## Ti3MoRh2 (P-3m1)
DFT-PBEsol results
formation energy per atom: -0.66 eV per atom

## hexagonal Sr5Mg (P-62m, hexagonal)
DFT-HSE06 results
remark: doubtful: it includes the strain energy of another functional's geometry
formation energy per atom: 0.05 eV per atom

## orthorhombic La2Pd2SiGe3 (Amm2, orthorhombic)
optB88-vdW results
remark: doubtful: it includes the strain energy of another functional's geometry
formation energy per atom: -0.82 eV per atom

## orthorhombic Cs2CdTe2 (Ibam, orthorhombic)
PBEsol+D3 results
remark: doubtful: it includes the strain energy of another functional's geometry
formation energy per atom: -0.94 eV per atom

## monoclinic Sn2PtSe4S2 (C2/m, monoclinic)
PET-OMat-S+D3(BJ) (machine-learned potential) results
remark: doubtful: it relaxed to a cell whose proportions differ from the given one's by over 8%
formation energy per atom: -0.42 eV per atom

## monoclinic Ba2Ag2Cu2Se3S (Cm, monoclinic)
MACE-MPA-0 (machine-learned potential) results
formation energy per atom: -0.86 eV per atom

## tetragonal Zr2PtGa2 (P4/mbm, tetragonal)
DFT-PBEsol results
formation energy per atom: -0.87 eV per atom

## monoclinic TiVSn2S8 (P2/m, monoclinic)
DFT-r2SCAN results
remark: doubtful: it includes the strain energy of another functional's geometry
formation energy per atom: -0.81 eV per atom